Calculated properties

When TiCl2 in R3m is calculated with r²SCAN+rVV10//rev-vdW-DF2 (remark: on a k-mesh that can miss the band edges), the calculated VBM–CBM gap is 0.93 eV.
We ran HSE06 on r²SCAN+rVV10 geometries on polar orthorhombic (Pca21) ZrO2 with Ce on 6.25% of the cation sites ((111) film at 0% biaxial strain, one quasi-random Zr30Ce2O64 cell, uniform polarization reversal through the tetragonal structure) and found that its calculated VBM–CBM gap (at the transition state) is 4.16 eV.
We ran HSE06 on r²SCAN+rVV10 geometries on titanium-doped Hf0.5Zr0.5O2, antipolar orthorhombic phase (Pbca), dopant concentration 9.38% of cation sites (unstressed, disorder represented by a single Zr15Hf14Ti3O64 quasirandom cell) (remark: not checked against measurements) and found that its calculated VBM–CBM gap (counting any defect levels) is 4.63 eV.
We ran HSE06 on r²SCAN+rVV10 geometries on TiO2 with a rutile-type crystal structure (space group P1, (101) layer strained 25% of the way from its unstrained lattice to that of MoO2) (remark: not checked against measurements; its symmetry isn't settled) and found that its calculated VBM–CBM gap is 3.42 eV.
We ran r²SCAN+rVV10 on rock salt AlN with Zn on 16.7% of the cation sites and Ta on 8.33% of the cation sites (stress-free, one quasi-random Al36Zn8Ta4N48 cell) (remark: the same calculation in HSE06 missed its lab check) and found that its calculated VBM–CBM gap (counting any defect levels) is 1.19 eV.
When wurtzite AlN co-doped with Zn on 4.17% of cation sites and O on 4.17% of anion sites (unstressed, disorder represented by a single Al46Zn2N46O2 quasirandom cell) is calculated with HSE06 (remark: this method missed its lab check), the calculated VBM–CBM gap (counting any defect levels) is 5.18 eV.
We ran HSE06 on r²SCAN+rVV10 geometries on rutile-structured TiO2 with 2 bismuth substituted for titanium and 1 missing oxygen atom per 8 formula units (space group Cm, lowest-energy configuration sampled, fully relaxed at zero pressure) (remark: not checked against measurements) and found that its calculated VBM–CBM gap is 3.26 eV.
When polar orthorhombic Hf0.5Zr0.5O2 whose cation sites are 12.5% Al and 6.25% Ge, with 3.12% of the O sites vacant to compensate (zero pressure, single Hf13Zr13Al4Ge2O62 SQS realization, lowest switching path found with all atoms free to move independently, 32 f.u.) is calculated with HSE06 on r²SCAN+rVV10 geometries (remark: the polar phase is strongly distorted), the calculated VBM–CBM gap (at the transition state) is 5.39 eV.
We ran r²SCAN+rVV10 on erbium-doped ZrO2 in the polar Pca2_1 phase, Er on 6.25% of cation sites with compensating V_O on 1.56% of O sites (unstressed, disorder represented by a single Zr30Er2O63 quasirandom cell) (remark: not checked against measurements; 4f levels left out) and found that its calculated VBM–CBM gap (counting any defect levels) is 3.72 eV.
We ran r²SCAN+rVV10 on Ruddlesden-Popper Sr3Ti2O7 with 2 K_Sr + 2 Ta_Ti in a supercell of 2 formula units (energetically preferred among sampled configurations, mechanically free, C2 structure) (remark: not checked against measurements) and found that its calculated VBM–CBM gap is 2.57 eV.
We ran HSE06 on r²SCAN+rVV10 geometries on anatase TiO2 with 2 Zn for Ti and 4 Ta for Ti in 12 formula units (lowest arrangement found, stress-free, space group P-1) (remark: not checked against measurements) and found that its calculated VBM–CBM gap is 4.24 eV.
We ran DD-PBE0 on r²SCAN+rVV10 geometries on a rutile cell of 8 TiO2 formula units in which hafnium replaces 1 of the titanium atoms (pseudomorphic (101) film on MoO2, P1 symmetry) (remark: not checked against measurements; for one orientation of the dopants) and found that its calculated VBM–CBM gap is 3.46 eV.
When HfO2 in the tetragonal P42/nmc phase (σ_ij = 0 for all components) is calculated with LDA, the calculated VBM–CBM gap is 4.47 eV.
When Ti-doped polar orthorhombic HfO2 (Pca2₁) with Ti on 6.25% of cation sites ((111)-oriented film at +1% biaxial strain, single Hf30Ti2O64 special quasirandom structure) is calculated with HSE06 on r²SCAN+rVV10 geometries (remark: not checked against measurements), the calculated VBM–CBM gap (counting any defect levels) is 4.66 eV.
When the perovskite modification of CaTiO3 ((001) film clamped to the lattice of SrRuO3, space group Pmn21) is calculated with PBEsol (remark: not checked against measurements), the calculated VBM–CBM gap is 2.78 eV.
When monoclinic (P21/c) Hf0.5Zr0.5O2 with Cd on 6.25% of the cation sites and compensating vacancies on 3.12% of the O sites (stress-free, one quasi-random Hf15Zr15Cd2O62 cell) is calculated with LDA (remark: not checked against measurements), the calculated VBM–CBM gap (counting any defect levels) is 3.46 eV.
We ran HSE06 on r²SCAN+rVV10 geometries on barium-doped ZrO2 in the polar Pca2_1 phase, Ba on 3.12% of cation sites with compensating V_O on 1.56% of O sites (in-plane cell vectors of the polar phase's (111) plane scaled by 0% biaxial strain, own orientation of lowest energy, one special quasi-random Zr31BaO63 cell) (remark: not checked against measurements) and found that its calculated VBM–CBM gap (counting any defect levels) is 5.29 eV.
We ran r²SCAN+rVV10 on wurtzite Ga0.75Sc0.25N doped with 12.5% B on the cation sites (unstressed, disorder represented by a single Ga30Sc12B6N48 quasirandom cell) (remark: the same calculation in HSE06 missed its lab check) and found that its calculated VBM–CBM gap (counting any defect levels) is 2.28 eV.
When (Mg, Hf) co-doped layered hexagonal GaN with 8.33% Mg and 8.33% Hf on the cation sites, layers held flat (unstressed, disorder represented by a single Ga40Mg4Hf4N48 quasirandom cell) is calculated with PBEsol (remark: the same calculation in HSE06 missed its lab check), the calculated VBM–CBM gap (counting any defect levels) is 1.30 eV.
When the 180° domain wall on (100) in polar orthorhombic (Pca21) Hf0.75Ce0.25O2 (with the tetragonal pattern kept and the polar layers shifted by half a cell, cations ordered with one Ce in each 12-atom cell) is calculated with HSE06 on r²SCAN+rVV10 geometries (remark: not checked against measurements), the calculated VBM–CBM gap (of a single domain, on the supercell's k-mesh) is 3.81 eV, the calculated VBM–CBM gap (with the walls, on the supercell's k-mesh) is 3.77 eV, the E_VBM − E_VBM(single domain) is -0.01 eV and the CBM shift with respect to the single domain is -0.06 eV.
When gadolinium-doped Hf0.5Zr0.5O2 in the polar Pca2_1 phase, Gd on 6.25% of cation sites with compensating V_O on 1.56% of O sites ((001)-oriented film at -2% biaxial strain, single Hf15Zr15Gd2O63 special quasirandom structure) is calculated with PBEsol (remark: not checked against measurements; 4f levels left out), the calculated VBM–CBM gap (counting any defect levels) is 3.37 eV.
When perovskite SrTiO3:Y,F (1 Y_Ti + 1 F_O per 8 f.u.) (energetically preferred among sampled configurations, mechanically free, P1 structure) is calculated with HSE06 on r²SCAN+rVV10 geometries (remark: not checked against measurements), the calculated VBM–CBM gap is 3.79 eV.
We ran HSE06 on r²SCAN+rVV10 geometries on Si-doped polar orthorhombic HfO2 (Pca2₁) with Si on 6.25% of cation sites ((111) layer under equibiaxial strain of -2%, one Hf30Si2O64 special quasi-random cell, domain-wall-free polarization reversal through the tetragonal phase) (remark: the tetragonal structure is distorted) and found that its calculated VBM–CBM gap (at the transition state) is 6.17 eV.
We ran r²SCAN+rVV10 on La-doped monoclinic ZrO2 (P21/c) with La on 6.25% of cation sites and charge-compensating vacancies on 1.56% of O sites (in-plane cell vectors of the polar phase's (001) plane scaled by -3% biaxial strain, own orientation of lowest energy, one special quasi-random Zr30La2O63 cell) (remark: not checked against measurements) and found that its calculated VBM–CBM gap (counting any defect levels) is 4.02 eV.
When wurtzite Al0.75Sc0.25N doped with 8.33% Y on the cation sites ((0001)-oriented film at -1% biaxial strain, single Al32Sc12Y4N48 special quasirandom structure) is calculated with HSE06 on r²SCAN+rVV10 geometries (remark: this method missed its lab check), the calculated VBM–CBM gap (counting any defect levels) is 4.58 eV.
We ran optB86b-vdW on a 3-layer stack of WSi2N4 in AbBcBbA CaAbAaC AbBcBbA stacking (site order: bottom to top, uppercase = anion) (remark: not checked against measurements) and found that its calculated VBM–CBM gap is 1.91 eV.
When polar orthorhombic (Pca21) ZrO2 with Mn on 6.25% of the cation sites and compensating vacancies on 3.12% of the O sites (stress-free, one quasi-random Zr30Mn2O62 cell) is calculated with HSE06 (remark: not checked against measurements), the calculated VBM–CBM gap (counting any defect levels) is 3.67 eV.
When erbium-doped Hf0.5Zr0.5O2 in the polar Pca2_1 phase, Er on 18.8% of cation sites with compensating V_O on 4.69% of O sites (unstressed, disorder represented by a single Hf13Zr13Er6O61 quasirandom cell) is calculated with PBEsol (remark: not checked against measurements; the polar phase is strongly distorted; a more distorted form of the stress-free polar phase is lower; 4f levels left out), the calculated VBM–CBM gap (counting any defect levels) is 3.78 eV.
When the layered Ruddlesden-Popper perovskite Sr5Ti4O13 ((001) film at -1% biaxial strain, space group Ccce) is calculated with HSE06 on r²SCAN+rVV10 geometries (remark: not checked against measurements), the calculated VBM–CBM gap is 3.46 eV.
We ran HSE06 on r²SCAN+rVV10 geometries on Be:Hf0.5Zr0.5O2 in the non-polar Pbcn phase, with Be on 3.12% of cation sites and compensating V_O on 1.56% of O sites (unstressed, disorder represented by a single Zr16Hf15BeO63 quasirandom cell) (remark: not checked against measurements) and found that its calculated VBM–CBM gap (counting any defect levels) is 5.70 eV.
We ran G0W0@PBEsol on r²SCAN+rVV10 geometries on the layered Ruddlesden-Popper perovskite Sr2TiO4 ((001) film at +3% biaxial strain, space group Fmm2) (remark: not checked against measurements; functionals give different space groups) and found that its calculated VBM–CBM gap is 4.24 eV.
We ran r2SCAN on the planar-constrained layered hexagonal phase of AlN with indium occupying entire c-axis columns at a cation fraction of 8.33% (relaxed lattice, Al44In4N48 simulation cell) (remark: the same calculation in HSE06 missed its lab check) and found that its calculated VBM–CBM gap (counting any defect levels) is 3.24 eV.